DFT results

DFT-PBEsol run on MgGeO3 (space group C2/m), +2% biaxial strain in the (001) plane, other dimensions held finished: reciprocal of the direction-averaged inverse hole effective mass = 2.977 m0, mean in-plane stress (negative in compression) = 5.585 GPa
DFT-r2SCAN run on Ge2Ga2O5 (space group P-3m1) finished: reciprocal of the direction-averaged inverse hole effective mass = 1.074 m0
DFT-PBE run on orthorhombic tridymite (SiO2) (space group C2221), -3% uniaxial strain along [010] (remark: doubtful) finished: reciprocal of the direction-averaged inverse hole effective mass = 2.056 m0
DFT-PBEsol run on Ba3SrTa2O9 (space group P-3m1) (remark: doubtful) finished: reciprocal of the direction-averaged inverse hole effective mass = 1.520 m0
DFT (LDA) run on Al3Sb2Bi (space group I-4m2) finished: reciprocal of the direction-averaged inverse hole effective mass = 0.129 m0
DFT-PBEsol run on CdZnTeSe (space group R3m), +3.6% shear strain between [1-100] and [0001] finished: reciprocal of the direction-averaged inverse hole effective mass = 0.160 m0, strain energy Es = 1.807 meV/atom, shearing stress = 0.576 GPa
rSCAN run on CdAl4O7 (space group C2/c) (remark: doubtful) finished: reciprocal of the direction-averaged inverse hole effective mass = 1.654 m0
DFT (LDA) run on ordered Hf0.5Zr0.5S2, two-dimensional structure, +2% biaxial strain in its plane finished: reciprocal of the direction-averaged inverse hole effective mass = 0.239 m0
vdW-DF-cx run on Y2ZrN2S2 (space group P-6m2) finished: reciprocal of the direction-averaged inverse hole effective mass = 0.234 m0
LAK run on CaHfMoO6 (space group P312) (remark: doubtful) finished: reciprocal of the direction-averaged inverse hole effective mass = 4.653 m0
rSCAN run on Mg3Zn2Cd3Te8 (space group Pm) finished: reciprocal of the direction-averaged inverse hole effective mass = 0.342 m0
DFT-PBEsol run on Ge4S2SeTe (space group Cm) (remark: doubtful: the gap is so narrow that the bands may be inverted) finished: reciprocal of the direction-averaged inverse hole effective mass = 0.456 m0